tetragonal Ti2Ta2Ru5Ni in No. 99, cell parameters taken from Ti2Ta2Co5Ni; r²SCAN; density of states within about 0.2 eV of the Fermi level 0.641 states/eV per atom
cubic Mn3RhN in No. 221; GGA-PBE (remark: doubtful: a missing or small moment may come from starting with too little spin, or none); density of states within about 0.2 eV of the Fermi level 1.244 states/eV per atom; shear modulus (Hill average) 166.0 GPa; Young's modulus (Hill average) 418.9 GPa; elastic constant C11 566.8 GPa; elastic constant C12 155.4 GPa; elastic constant C44 143.8 GPa
trigonal NbW3CrN5 in No. 156; GGA-PBE; density of states within about 0.2 eV of the Fermi level 0.584 states/eV per atom; spin polarisation near the Fermi level 26.88 %
monoclinic Ga4Ge3 in No. 12, cell parameters taken from Sn4Ge3; PW91; density of states within about 0.2 eV of the Fermi level 0.512 states/eV per atom